{"formula": "a-InGaZnO4 at a low density of 5.24 g/cm³", "case": "O atom (bonded to 1 In, 1 Ga and 1 Zn; 3.63 Å from the defect) at an O vacancy holding one H (charge +1; as H on metal; the missing O was bonded to 2 Ga and 1 Zn; nearest metals Ga at 1.9 Å, Zn at 2.7 Å, Ga at 3.1 Å, Zn at 3.2 Å and Ga at 3.3 Å)", "xc": "DFT (r2SCAN)", "remark": "not checked against measurements; a learned potential made the glass; without the cell's charged background, about 0.2 eV higher per unit of positive charge; with the core hole its sign may differ", "initial-state O 1s core-level shift (CLS) from the mean O binding energy in the defect-free film [eV]": 0.68, "initial-state ΔBE(O 1s) vs. the same atom without the defect [eV]": 0.12}
{"formula": "amorphous In-Ga-Zn oxide (In:Ga:Zn = 1:3:2)", "case": "O atom (bonded to 2 In and 2 Ga; 2.73 Å from the defect) at interstitial H (charge +1; as a hydroxyl; nearest metals Ga at 2.4 Å, Zn at 2.6 Å, In at 2.6 Å, Ga at 2.7 Å and Zn at 2.9 Å)", "xc": "DFT (r2SCAN)", "remark": "not checked against measurements; a learned potential made the glass; without the cell's charged background, about 0.2 eV higher per unit of positive charge; with the core hole its sign may differ", "initial-state O 1s core-level shift (CLS) from the mean O binding energy in the defect-free film [eV]": 0.44, "initial-state ΔBE(O 1s) vs. the same atom without the defect [eV]": 0.02}
{"formula": "amorphous In-Ga-Zn oxide (In:Ga:Zn = 1:1:4)", "case": "O atom (bonded to 1 In and 2 Zn; 3.47 Å from the defect) at interstitial H (charge +1; as a hydroxyl; nearest metals Zn at 2.4 Å, Zn at 2.4 Å, Zn at 2.5 Å, Zn at 2.7 Å and Zn at 2.8 Å)", "xc": "DFT (r2SCAN)", "remark": "not checked against measurements; a learned potential made the glass; without the cell's charged background, about 0.2 eV higher per unit of positive charge; with the core hole its sign may differ", "initial-state O 1s core-level shift (CLS) from the mean O binding energy in the defect-free film [eV]": -0.69, "initial-state ΔBE(O 1s) vs. the same atom without the defect [eV]": -0.04}
{"formula": "amorphous Ga-Zn-O with Ga:Zn = 5:1", "case": "O atom (bonded to 2 Ga and 1 Zn; 3.64 Å from the defect) at an O vacancy (charge +2; the missing O was bonded to 3 Ga and 1 Zn; nearest metals Ga at 1.9 Å, Zn at 2.4 Å, Ga at 2.4 Å, Ga at 2.5 Å and Ga at 3.2 Å)", "xc": "DFT (r2SCAN)", "remark": "not checked against measurements; a learned potential made the glass; without the cell's charged background, about 0.2 eV higher per unit of positive charge; with the core hole its sign may differ", "initial-state O 1s core-level shift (CLS) from the mean O binding energy in the defect-free film [eV]": 0.39, "initial-state ΔBE(O 1s) vs. the same atom without the defect [eV]": 0.04}